Simulation summary

Cd₂SSe in C2/m, No. 12; LDA (remark: doubtful: it includes the strain energy of another functional's geometry); energy relative to the I41/amd ordering -1.053 meV per atom